{"compound": "orthorhombic SiPdGe", "space_group": "Pnma, No. 62", "method": "PET-OMat-S (machine-learned potential)", "volume [Å³/atom]": 17.4}
{"compound": "NaAlSe2", "space_group": "I-42d", "system": "-1.6% uniaxial strain along [110]", "method": "DFT (PBEsol)", "hole mass (harmonic mean over directions) [m_e]": 0.547, "energy relative to the unstrained cell [meV/atom]": 0.011, "uniaxial stress, positive in tension [GPa]": 0.002}